First-principles data

crystal & case & method & remark & ¹⁷O isotropic hyperfine coupling constant [MHz] & ¹⁷O hyperfine tensor eigenvalue closest to zero [MHz] & principal ¹⁷O HFCC (middle in magnitude) [MHz] & principal value of A(¹⁷O) with the largest magnitude [MHz] \\
\hline
amorphous InGaZnO4 of low density (5.24 g/cm³) & O atom (neighbours Ga at 1.89 Å (which has 4 O), Zn at 2.05 Å (4 O), In at 2.15 Å (5 O), In at 2.33 Å (4 O); 3.13 Å from the defect) at an O vacancy (charge +1; the missing O was bonded to 2 In and 2 Zn; nearest metals In at 1.8 Å, In at 2.1 Å, Zn at 2.2 Å, Zn at 2.3 Å and Ga at 3.4 Å) & r2SCAN meta-GGA & not checked against measurements; a learned potential made the glass; this form is never the stable one in HSE06 & -37.6 & -28.4 & -28.4 & -56.1 \\
amorphous In-Ga-Zn oxide (In:Ga:Zn = 1:4:1) & O atom (neighbours Ga at 1.81 Å (which has 4 O), Ga at 1.84 Å (4 O), Ga at 2.27 Å (4 O); 2.72 Å from the defect) at an O vacancy holding one H (charge 0; as H on metal; the missing O was bonded to 2 Ga and 1 Zn; nearest metals Ga at 1.8 Å, Ga at 2.0 Å, Zn at 2.1 Å, Ga at 2.9 Å and Ga at 3.6 Å) & LAK on r²SCAN geometries & not checked against measurements; a learned potential made the glass; it may ionize in a larger cell; this form is never the stable one in HSE06 & -138 & -131 & -132 & -151 \\